t-SnBaF4, 2D form, 1 monolayer by PBE+D3(BJ) → mean nearest-neighbour (NN) spacing 2.348 Å, thickness between the outermost atoms 8.295 Å, cell length a 4.407 Å
Cr2WNbN2(100) [P4/nmm], 6.0 Å thick film by GGA-PBE (remark: doubtful) → mean nearest-neighbour (NN) spacing 1.951 Å, z_max − z_min of the slab's atomic positions 5.018 Å, shortest interatomic distance d_min 1.835 Å
KCsSe(110) [F-43m], 11.3 Å thick film by GGA-PBEsol → mean nearest-neighbour (NN) spacing 3.325 Å, z_max − z_min of the slab's atomic positions 9.265 Å, shortest interatomic distance d_min 3.188 Å
BaSi(001) [Cmcm], 4.1 Å thick film by GGA-PBEsol → mean nearest-neighbour (NN) spacing 2.814 Å, z_max − z_min of the slab's atomic positions 2.544 Å, shortest interatomic distance d_min 2.292 Å
Ge2SiC(11-20) [P3m1], 7.1 Å thick film by GGA-PBEsol → mean nearest-neighbour (NN) spacing 2.014 Å, z_max − z_min of the slab's atomic positions 6.838 Å, shortest interatomic distance d_min 1.805 Å
monoclinic Ga2O3(001), 22.6 Å thick film by r²SCAN → mean nearest-neighbour (NN) spacing 1.851 Å, z_max − z_min of the slab's atomic positions 21.61 Å, shortest interatomic distance d_min 1.785 Å
eta-Sn4Au(110) [Ccce], 5.7 Å thick film by r²SCAN → mean nearest-neighbour (NN) spacing 2.780 Å, z_max − z_min of the slab's atomic positions 4.598 Å, shortest interatomic distance d_min 2.755 Å
Bi-I(10-11), 15.1 Å thick film by GGA-PBE → mean nearest-neighbour (NN) spacing 3.112 Å, z_max − z_min of the slab's atomic positions 13.36 Å, shortest interatomic distance d_min 3.110 Å
GaP(0001) [R-3m], 12.9 Å thick film by GGA-PBE → mean nearest-neighbour (NN) spacing 2.339 Å, z_max − z_min of the slab's atomic positions 10.46 Å, shortest interatomic distance d_min 2.282 Å
Sn2Zr2S5Se3 [Pm], 2D form, 1 monolayer by PBE+D3(BJ) → mean nearest-neighbour (NN) spacing 2.561 Å, thickness between the outermost atoms 3.162 Å, cell length a 6.502 Å, lattice parameter b 7.365 Å
AgCu [P4/nmm], (001) surface, 7.2 Å film by r²SCAN → mean nearest-neighbour (NN) spacing 2.583 Å, z_max − z_min of the slab's atomic positions 5.082 Å, shortest interatomic distance d_min 2.488 Å
TiVO4 [Cmmm], (010) surface, 6.5 Å film by GGA-PBEsol → mean nearest-neighbour (NN) spacing 1.836 Å, z_max − z_min of the slab's atomic positions 5.854 Å, shortest interatomic distance d_min 1.767 Å
PtIrGe2(100) [Pmn21], 5.5 Å thick film by r²SCAN → mean nearest-neighbour (NN) spacing 2.443 Å, z_max − z_min of the slab's atomic positions 3.672 Å, shortest interatomic distance d_min 2.420 Å
D022 Al3Ti(100), 9.5 Å thick film by GGA-PBEsol → mean nearest-neighbour (NN) spacing 2.702 Å, z_max − z_min of the slab's atomic positions 7.743 Å, shortest interatomic distance d_min 2.682 Å
PbMg(100) [Pmma], 13.3 Å thick film by GGA-PBEsol → mean nearest-neighbour (NN) spacing 3.172 Å, z_max − z_min of the slab's atomic positions 10.63 Å, shortest interatomic distance d_min 3.162 Å
TiVSi4 [F222], (110) surface, 6.0 Å film by GGA-PBEsol → mean nearest-neighbour (NN) spacing 2.442 Å, z_max − z_min of the slab's atomic positions 5.132 Å, shortest interatomic distance d_min 2.399 Å